Task: estimate the r2SCAN result for hexagonal Ru3Ta (P-6m2, #187).
Answer: average Ta vibrational frequency ωav 124 cm-1 and average Ru vibrational frequency ωav 178 cm-1

Task: estimate the r2SCAN+rVV10 result for tetragonal InNaTe2 (I4/mcm, #140).
Answer: average Na vibrational frequency ωav 86 cm-1, average In vibrational frequency ωav 115 cm-1 and average Te vibrational frequency ωav 91 cm-1